When MgS (Pmmn, #59) is calculated with HSE06, the theoretical smallest direct gap is 4.486 eV.
When RbTaF₆ (Fm3̄m, #225) is calculated with PBEsol, the Voigt-Reuss-Hill Poisson ratio ν_VRH is 0.351.
We ran GFN1-xTB (tight binding) on ordered Ga₀.₇₅Al₀.₂₅P₀.₅As₀.₅ (Pmm2, #25) and found that its volume is 23 Å3/atom.
When Mg₃BN₃ (P4/mmm, #123) is calculated with PET-MAD-S 1.6 (machine-learned potential) (remark: without LO-TO splitting), the ω_max(Γ) is 1748 cm⁻¹.
We ran HSE06 on WN₂ (Fd3̄m, #227) (under biaxial strain of +2.4% in the (001) plane) and found that its theoretical bandgap energy is 1.2 eV.
We ran PET-OMat-S (machine-learned potential) on CdHgS2 (P3m1) (+2.4% biaxial strain in the (0001) plane) and found that its orientation-averaged phonon thermal conductivity at 300 K is 2.107 W/mK, its 300 K lattice thermal conductivity (LTC) transverse to the c axis is 2.326 W/mK, its κL,c(300 K) is 1.669 W/mK and its direction-averaged lattice contribution to the thermal conductivity at 300 K with every element isotopically pure is 2.129 W/mK.
We ran r²SCAN on Ta5Mo (C2/m) and found that its volume is 18 Å3/atom.
We ran PET-OMat-S (machine-learned potential) on Hf₂TaWC₄ (I4/mmm, #139) and found that its lowest zone-center optical phonon frequency (negative if imaginary) is 98.19 cm⁻¹.
When NbWMoMn (Imm2, #44) is calculated with r²SCAN, the density of states N(E) averaged over approximately EF ± 0.4 eV is 0.442 states/eV per atom.
When TiMoNi (I4mm) is calculated with PBEsol (remark: without LO-TO splitting), the ω_max(Γ) is 263 cm⁻¹.
We ran MACE-MPA-0 (machine-learned potential) on W2IrCo (I4/mmm) and found that its lowest zone-center optical phonon frequency (negative if imaginary) is 114.3 cm⁻¹.
When TiCu₃ (Pmmn, #59) is calculated with SG4, the density of states N(E) averaged over approximately EF ± 0.2 eV is 0.659 states/eV per atom.